{"compound": "InGaZnO4", "space_group": "P2/m", "system": "missing In atom (v_In), Ga and Zn ordered in rows, charge -2, spin 1/2, on the In site with 6 O at a mean 2.19 Å, about Cs symmetry, nucleus: In with 6 O at 2.09 to 2.26 Å, 2.23 Å from the atom with the most spin, mean of 2 alike", "method": "PBEsol on HSE06 geometries", "remark": "the isotropic part lacks core polarization", "¹¹⁵In isotropic hyperfine constant [MHz]": -81.6, "axial hyperfine parameter b for indium-115 (with A∥ = a + 2b) [MHz]": -1.72}
{"compound": "SiCl(CH3)3(a) → SiCl(CH3)2(a) + CH3(a) on the iridium (111) surface", "method": "RPBE//rev-vdW-DF2", "remark": "a lower path, on which other bonds change too, may exist; the reactant is unbound in this method, so this means little", "E_a from the adsorbed reactant [eV]": 1.53}
{"compound": "H-terminated Si(100)-(2×1) with one H per dimer atom", "system": "reaction Si-H* + CoCp2 → Si-Co(C5H5)* + CpH (ligand exchange on a hydrogen-ended surface), 1.18 nm² surface cell", "method": "r2SCAN+rVV10", "remark": "not checked against measurements; a spin crossing wasn't calculated; its electronic state is in doubt", "overall kinetic barrier for reaction and desorption (largest cumulative climb between any state and a later one) [eV]": 1.63}
{"compound": "OH-terminated α-cristobalite SiO2(101) with 4.9 single Si-OH groups per nm²", "system": "band of the Si-O stretch of OH bonded to Hf and Si (mixed with the motion of the slab's own bonds; one mode per cell) at the reacting site before the step Hf-O-H* + SiCl4 → Hf-O-SiCl3* + HCl (earlier: HfCl4 binds at O-H and loses Cl as HCl, then H2O replaces the grafted group's Cl with OH, releasing HCl (three times)), cell area 1.6 nm²", "method": "PBEsol", "average interatomic distance in the bonds that stretch [Å]": 1.679}
{"compound": "pristine molybdenum (110) substrate", "system": "C atom (in C8H10O2Ru; bonded to 3 H and C; one of 2 alike) of the adsorbed product of the step Ru(dmbd)(CO)3 → Ru(dmbd)(CO)2* + CO* (dmbd = 2,3-dimethylbutadiene), 0.89 nm⁻² coverage", "method": "r2SCAN ΔSCF on r2SCAN+rVV10 geometries", "remark": "its lab check passed, but had no case like this; the product may have lower forms; a charge-transfer final state, so the main line may lie higher", "C 1s core-level binding energy relative to E_F (calibrated against one experimental peak) [eV]": 284.85}
{"compound": "amorphous In-Ga-Zn-O (In:Ga:Zn = 2:2:1)", "system": "O atom (bonded to 2 In and 1 Ga at 1.86 to 2.16 Å), defect-free, melt-quenched sample 5", "method": "r2SCAN with semicore states", "remark": "such values missed their lab check; a learned potential made the glass", "¹⁷O quadrupolar coupling constant C_Q [MHz]": 5.27}
{"compound": "gas-phase abstraction reaction of SiH(CH3)3 with OH to give Si(CH3)3 and H2O", "method": "PBE0-D3(BJ)//ωB97X-D3(BJ)", "remark": "the same calculation in ωB97M-V missed its lab check on activation energies", "activation enthalpy at 298 K relative to the separated reactants on the doublet surface [kJ/mol]": -9.7}
{"compound": "Si0.5Ge0.5(100)-(2×1), with one Cl on each dimer atom", "system": "reaction Cl* + Ge2H6 → H* + GeH2(GeH3)Cl, 1.22 nm² cell, gas at 10 Pa", "method": "transition-state theory on rev-vdW-DF2//r2SCAN+rVV10", "remark": "this method missed its lab check on sticking probabilities; a lower path may exist; a lower, reacted state exists; one random arrangement of the alloy", "Arrhenius activation energy of the surface reaction starting from the adsorbed state at 250 °C [eV]": 1.24, "log10 of the forward rate constant from the adsorbed state (s⁻¹) at 250 °C": -0.4, "log k_b (base 10, backward reaction, s⁻¹) at 250 °C": 3.9, "log10 of the reaction probability at 250 °C": -14.6}
{"compound": "amorphous Si3N4 with 4.3 NH2 and 4.3 NH per nm²", "system": "reaction N-H* + MoCl5 → N-MoCl4* + HCl at a full inhibitor layer of acetylacetone (enol) (bound by Hacac + NH2* → C5H7O2* + NH3; 3.4 per nm²), 1.16 nm² cell, gas at 10 Pa", "method": "transition-state theory on optB88-vdW//r2SCAN+rVV10", "remark": "not checked against measurements; from a constrained structure, not a true saddle; its edge-sharing tetrahedra may be unusually reactive; one patch of a glass that a learned potential made; the slab has a lower form; with estimated vibrations", "log10 of the forward rate constant from the adsorbed state (s⁻¹) at 400 °C": -34.1}
{"compound": "AlAs", "system": "Mo interstitial (Mo_i)", "method": "HSE06", "remark": "a lower state may be missing; this method missed its lab check on levels", "ZPL (e⁻ capture at q = +1) [eV]": 1.06, "relaxation energy E_rel (electron capture, initial charge +1) [eV]": 0.19, "average phonon energy for electron capture in charge state +1 [meV]": 39, "lower bound on the HR factor for electron capture at charge +1": 4.8, "configuration-coordinate crossing-point barrier for electron capture by the +1 charge state [eV]": 1.03, "emission peak energy for radiative electron capture in charge state +1 [eV]": 0.87}
{"compound": "hydroxylated α-Al2O3(0001) (15.3 bridging OH/nm²)", "system": "Cl atom (in ClH2Si; bonded to Si; accepting an H bond from O) of the adsorbed product of the step O-H* + SiH2Cl2 → O-SiH2Cl* + HCl, 0.73 nm⁻² coverage", "method": "r2SCAN ΔSCF on r2SCAN+rVV10 geometries", "remark": "its lab check passed, but had no case like this; the product may have lower forms", "Cl 2p3/2 core ionization energy (relative to the vacuum level of the surface with no adsorbate, calibrated using one experimental peak) [eV]": 204.29}
{"compound": "the reaction Ta(N(CH3)2)* → Ta* + N(CH3)2* on Si-terminated TaSi2(10-12)", "method": "rev-vdW-DF2", "remark": "this method puts whole depositions too far uphill", "surface reaction energy ΔE, each adsorbate in its own cell [eV]": 0.64}